First-principles data

Calculations on a Co atom occupying a Ga lattice site (Co_Ga) in β-gallium sesquioxide (charge -1, spin 3/2, on the Ga site with 6 O at a mean 2.00 Å, about Cs symmetry, nucleus: Co with 6 O at 2.00 to 2.18 Å, part of the defect and with the most spin) with HSE06 hybrid DFT (remark: transition-metal guests' couplings missed their lab check; the orbital term is left out, and may be large) yield a ⁵⁹Co principal A value of smallest magnitude of -124 MHz, a cobalt-59 hyperfine coupling tensor eigenvalue with the second-largest absolute value of -165 MHz, a largest-magnitude principal value of the ⁵⁹Co hyperfine tensor of -220 MHz and a core-polarization contribution to the isotropic hyperfine coupling of ⁵⁹Co of -234 MHz.